Formula  Space group  Case  Method  Remark  DOS within ~0.4 eV of E$_{F}$ [states/eV per atom]
vacancy-ordered double perovskite Cl$_{6}$Rb$_{2}$W  No. 225  neutral vacancy on the Cl sublattice (V$_{\mathrm{Cl}}$), 36-atom cell  PBEsol  doubtful: the average over energy may be far from the value at the Fermi level itself, and can even change the other way  0.811
IrSn2  Fm-3m  Sb substituting for Sn, 25% Sb  PBEsol  -  0.297
trigonal CNbTa  No. 156  -  PBEsol  -  0.383
NaLiAu2Ge2  Imm2  neutral Li-on-Na antisite, 24-atom cell  PBEsol  -  0.266
Hf2Zr3MoN6  Pm  neutral Zr-on-Hf antisite (site 2 of 2), 24-atom cell  r2SCAN  -  0.366
rhombohedral Ga$_{4}$PbSi  No. 160  -  LDA  -  0.405
trigonal NbSe$_{2}$Te$_{2}$W  No. 156  -  rev-vdW-DF2  -  0.463
cubic Au$_{2}$InLu  No. 225  Pb-for-In substitution (Pb$_{\mathrm{In}}$), 1 in 8  PBE  -  0.369